Computed values

Calculations on SnBi2S6 (tin bismuth sulfide) in R3, No. 146 ((0001)-plane biaxial strain: +2%, cell clamped out of plane) with DFT-LDA yield an electronic DOS in a window of about ±0.2 eV centered on the Fermi energy of 0.489 states/eV per atom.
Calculations on TbAl4 intermetallic in Imma, No. 74 (ε_biax = -2% in the (001) plane) with DFT (PBEsol) yield an electronic DOS in a window of about ±0.2 eV centered on the Fermi energy of 1.572 states/eV per atom, a spin polarization P close to the Fermi level of -84.42 %, a largest atomic spin magnetic moment of 5.904 μ_B, an energy relative to the unstrained structure of 7.090 meV/atom and a half-trace of the in-plane stress tensor (compression negative) of -3.206 GPa.
With MS2, we obtain for Nb2TaPdSi4 (niobium tantalum palladium silicide) in Pm, No. 6 an electronic DOS in a window of about ±0.2 eV centered on the Fermi energy of 0.416 states/eV per atom.
Calculations on GeSiCSn in Cm, No. 8 (ε_biax = +3% in the (001) plane) with PBE+D3(BJ) yield an electronic DOS in a window of about ±0.2 eV centered on the Fermi energy of 0.088 states/eV per atom.
Calculations on Na3Sb (sodium antimonide) in Pmm2, No. 25 (external pressure of 1 GPa) with DFT-LDA (remark: doubtful) yield an electronic DOS in a window of about ±0.2 eV centered on the Fermi energy of 0.202 states/eV per atom and a mean magnitude of the group velocity on the Fermi surface of 7.232 10⁵ m/s.
Calculations on TaW in Cmmm (+3% uniaxial strain along [100], other dimensions held) with DFT (PBEsol) yield an electronic DOS in a window of about ±0.2 eV centered on the Fermi energy of 0.744 states/eV per atom, a mean magnitude of the group velocity on the Fermi surface of 6.334 10⁵ m/s, an energy relative to the unstrained structure of 16.48 meV/atom and a longitudinal stress in uniaxial tension (+) or compression (−) of 10.65 GPa.
With TPSS, we obtain for Fe3Al intermetallic in Fm-3m, No. 225 an electronic DOS in a window of about ±0.2 eV centered on the Fermi energy of 0.858 states/eV per atom, a mean magnitude of the group velocity on the Fermi surface of 2.598 10⁵ m/s, a spin polarization P close to the Fermi level of -50.35 % and a largest atomic spin magnetic moment of 2.341 μ_B. When Fe3Al (Fm-3m) is measured, the ordered moment is 1.46 μB (D03, for Fe, Fe1 site).
With DFT (PBE), we obtain for gamma-TiAl an electronic DOS in a window of about ±0.2 eV centered on the Fermi energy of 0.875 states/eV per atom and a mean magnitude of the group velocity on the Fermi surface of 3.772 10⁵ m/s.
Calculations on C40 VSi2 in P6222, No. 180 (ε_biax = +2% in the (0001) plane) with DFT (PBEsol) yield an electronic DOS in a window of about ±0.2 eV centered on the Fermi energy of 0.565 states/eV per atom, an energy relative to the unstrained structure of 12.49 meV/atom and a half-trace of the in-plane stress tensor (compression negative) of 7.813 GPa.
With DFT (PBE), we obtain for hcp Ag in P63/mmc (-3% biaxial strain in the (0001) plane, other dimensions held) (remark: doubtful) an electronic DOS in a window of about ±0.2 eV centered on the Fermi energy of 0.289 states/eV per atom and an energy relative to the unstrained structure of 24.52 meV/atom.
With DFT (PBE), we obtain for L10 NiPd in P4/mmm (+2.4% shear strain between [100] and [001]) an electronic DOS in a window of about ±0.2 eV centered on the Fermi energy of 1.669 states/eV per atom, a mean magnitude of the group velocity on the Fermi surface of 2.711 10⁵ m/s, a spin polarization P close to the Fermi level of -76.92 %, a largest atomic spin magnetic moment of 0.773 μ_B, an energy relative to the unstrained structure of 2.542 meV/atom and a shear stress τ of 2.523 GPa.
Calculations on MoCu5 in Cm with r2SCAN meta-GGA yield an electronic DOS in a window of about ±0.2 eV centered on the Fermi energy of 0.564 states/eV per atom.